First-principles data

* ordered ZnSe0.5Te0.5 in R3m, neutral Te antisite on the Se site, 28-atom cell, chemical potentials of the pure elements: MACE-MPA-0 (machine-learned potential) formation energy 0.4 eV
* LuAu2In in Fm-3m, neutral In vacancy, 32-atom cell, chemical potentials of the pure elements: PET-MAD-S 1.6 (machine-learned potential) formation energy 1.5 eV
* alpha-GeTe in R3m, neutral Te interstitial, 32-atom cell, Ge-rich: PBEsol formation energy 3.1 eV
* CuAl3 in C2/m, neutral Al antisite on the Cu site, 48-atom cell, Cu-rich growth conditions: LDA (remark: doubtful: it includes the strain energy of another functional's geometry) formation energy 0.2 eV
* TiSiO4 in Cmmm, neutral Si vacancy, 24-atom cell, chemical potentials of the pure elements: PBE (remark: doubtful: it includes the strain energy of another functional's geometry) formation energy 12.3 eV
* MgCdZnO3 in P3m1, neutral Zn-on-Mg antisite, 24-atom cell, from the pure elements: PET-OMAD-S (machine-learned potential) formation energy 2.8 eV
* Ga3B4As7 in Cm, neutral Ga vacancy (site 1 of 3), 42-atom cell, chemical potentials of the pure elements: PBEsol formation energy 0.7 eV
* Be5Sc in P6/mmm, neutral N interstitial, 36-atom cell, Sc-rich growth conditions: SevenNet-0 (machine-learned potential) formation energy -0.8 eV
* Nb, neutral C interstitial, 32-atom cell, chemical potentials of the pure elements: PBE (remark: doubtful: it includes the strain energy of another functional's geometry) formation energy -0.7 eV
* In3GaSe3S in P3m1, neutral S vacancy, 32-atom cell, from the pure elements: PET-OMat-S (machine-learned potential) (remark: doubtful: it includes the strain energy of another functional's geometry) formation energy 2.1 eV
* rock-salt TaC in Fm-3m, neutral C interstitial, 32-atom cell, Ta-rich: optB88-vdW (remark: doubtful: it includes the strain energy of another functional's geometry) formation energy 7.1 eV
* Al2SiO5 in Pnnm, neutral O vacancy (site 1 of 4), 32-atom cell, chemical potentials of the pure elements: PBEsol formation energy 6.0 eV
* alpha-MgSO4, neutral Mg antisite on the S site, 36-atom cell, chemical potentials of the pure elements: MS2 (remark: doubtful: it includes the strain energy of another functional's geometry) formation energy 6.2 eV
* Hf4Co7Ge6 in Im-3m, neutral Hf vacancy, 34-atom cell, chemical potentials of the pure elements: PBE (remark: doubtful: it includes the strain energy of another functional's geometry) formation energy 2.7 eV
* ordered Sc0.25In0.75N in Pm-3m, neutral interstitial Sc, 32-atom cell, chemical potentials of the pure elements: PET-OMat-S (machine-learned potential) formation energy 4.2 eV
* ordered Sn0.2Si0.3Ge0.5 in Cm, neutral Sn vacancy, 30-atom cell, chemical potentials of the pure elements: LDA (remark: doubtful: it includes the strain energy of another functional's geometry) formation energy 2.6 eV